Computed values

According to PET-OMat-S (machine-learned potential), Nb<sub>4</sub>CrFe<sub>3</sub> [P4/mmm] has an E<sub>f</sub> of -0.01 eV/atom.
At the HSE06 level, MgY<sub>2</sub>Zn<sub>2</sub>Cd<sub>2</sub> [P-1] shows a N(E) within ~0.4 eV of E<sub>F</sub> of 0.465 states/eV per atom.
According to HSE06, CdInAsTe [R3m] has a calculated direct band gap of 0.379 eV and a hole effective mass (harmonic mean over directions) of 0.092 m₀.
At the HSE06 level, TaPtSi [Pnma] (remark: doubtful: it includes the strain energy of another functional's geometry) shows an E<sub>f</sub> of -0.85 eV/atom.
At the PBEsol level, Pb3Hg3S2Se4 [Cm] shows an E<sub>f</sub> of -0.26 eV/atom.
At the HSE06 level, silica [P6<sub>3</sub>22] (remark: doubtful) shows a hole effective mass (harmonic mean over directions) of 1.592 m₀.
At the PBEsol level, Co<sub>5</sub>RuAl<sub>6</sub> [Cmmm] shows a bulk modulus of 198 GPa.
According to PBEsol, In2Al5As6Sb [R3m] has a cell volume per atom of 25.1 A^3/atom.
According to PBEsol, MgIr2C6 [Cmmm] has an E<sub>f</sub> of 2.03 eV/atom.
According to PBEsol, Y<sub>2</sub>Ga<sub>4</sub>ScAlN<sub>8</sub> [Amm2] (-2% strain applied along the [001] axis) has a cell volume per atom of 13.0 A^3/atom.
At the rVV10 level, C<sub>14</sub>H<sub>8</sub>Se<sub>2</sub> [Pbca] (at a pressure of 1 GPa) shows an effective mass of electrons of 1.93 m₀.
At the r2SCAN+D3(BJ) level, ZnGa<sub>2</sub>SiO<sub>6</sub> [P-6m2] shows a cell volume per atom of 10.3 A^3/atom.
At the PET-MAD-S 1.6 (machine-learned potential) level, Sc<sub>2</sub>Hg<sub>3</sub>Sb<sub>4</sub> [P-43m] (+2.4% strain applied along the [110] axis) shows a cell volume per atom of 32.6 A^3/atom.
At the AM05 level, Cu<sub>6</sub>GaSb [Pmm2] shows a cell volume per atom of 13.2 A^3/atom.
At the PBEsol+U level, Gd<sub>2</sub>B<sub>3</sub>C<sub>2</sub> [Cmmm] shows a net spin moment of 2.05 μ_B/atom.
At the HSE06 level, Cu<sub>2</sub>HgSiS<sub>2</sub>TeSe [P1] (remark: doubtful) shows a hole effective mass (harmonic mean over directions) of 0.300 m₀.